compound	system	theory	remark	quadrupole coupling C_Q of ⁶⁷Zn [MHz]
amorphous InGaZnO4 (a-InGaZnO4)	Zn atom (bonded to 5 O; 3.53 Å from the defect) at an O vacancy holding one H (charge -1; as H on metal; the missing O was bonded to 3 In and 1 Ga; nearest metals Ga at 1.5 Å, Zn at 1.9 Å, Ga at 2.2 Å, Zn at 3.2 Å and Ga at 3.3 Å)	HSE06 on r²SCAN geometries	such values missed their lab check; a learned potential made the glass; metals trap two of the electrons, and in HSE06 such forms are almost never as stable as charge +1	28.4